Computed values

According to r2SCAN, an O atom (bonded to 1 In and 2 Ga; 2.94 Å from the defect) at an O vacancy holding one H (charge -1; as H on metal; the missing O was bonded to 2 In, 1 Ga and 1 Zn; nearest metals Zn at 1.8 Å, In at 1.8 Å, Ga at 1.9 Å, In at 2.7 Å and Ga at 3.3 Å) in amorphous phase of InGaZnO4 (270 K/ps quench) (remark: such values missed their lab check; a learned potential made the glass; it may ionize in a larger cell; metals trap two of the electrons, and in HSE06 such forms are almost never as stable as charge +1; includes a lasting rearrangement of the glass) has a quadrupole coupling C_Q of ¹⁷O of 5.98 MHz and a field-gradient asymmetry η of 0.50.